Simulation summary

DFT (r2SCAN) run on NaTl2Rh3O8 (R3m) finished: CIELAB lightness L* = 55, color coordinate a* = 1, CIELAB b* = -10, C* (CIELAB color) = 10
DFT (r2SCAN) run on CeRuB₂ (#62) finished: CIELAB lightness L* = 76, color coordinate a* = 0.00, CIELAB b* = 0.00, C* (CIELAB color) = 0.00
DFT (r2SCAN) run on MgInGa (#189) finished: CIELAB lightness L* = 93, color coordinate a* = 0.00, CIELAB b* = 0.00, C* (CIELAB color) = 0.00
DFT (r2SCAN) run on ScRuGa (P-62m) finished: CIELAB lightness L* = 77, color coordinate a* = 2, CIELAB b* = 0.00, C* (CIELAB color) = 2
DFT (r2SCAN) run on YAuSi3 (P2/m) finished: CIELAB lightness L* = 77, color coordinate a* = 1, CIELAB b* = 0.00, C* (CIELAB color) = 1
DFT (r2SCAN) run on Mg₈RuPt₂ (#71) finished: CIELAB lightness L* = 81, color coordinate a* = -3, CIELAB b* = 3, C* (CIELAB color) = 4
DFT (r2SCAN) run on Hf₂ZrCoCu₂Al₃ (#38) finished: CIELAB lightness L* = 76, color coordinate a* = 1, CIELAB b* = 1, C* (CIELAB color) = 1
DFT (r2SCAN) run on VFe₄Co (#123) finished: CIELAB lightness L* = 78, color coordinate a* = 1, CIELAB b* = 0.00, C* (CIELAB color) = 1